Calculated properties

AlB2-type ScB2 in P6/mmm, +3% shear strain between [11-20] and [0001] by r2SCAN -> λep 0.321, electron mean free path (EMFP) at 300 K 13.30 nm
potassium in #229, -0.8% biaxial strain in the (110) plane by r2SCAN -> λep 0.096, electron mean free path (EMFP) at 300 K 70.52 nm; vs expt.: unstrained K (Im-3m): electron–phonon coupling constant 0.13 (recommended thermodynamic lambda)
ditantalum silicide in #140, +1% biaxial strain in the (110) plane by PBEsol -> λep 0.387, electron mean free path (EMFP) at 300 K 4.991 nm
TiRu in #221, on the lattice of ZrRu by r2SCAN -> λep 0.160, electron mean free path (EMFP) at 300 K 23.16 nm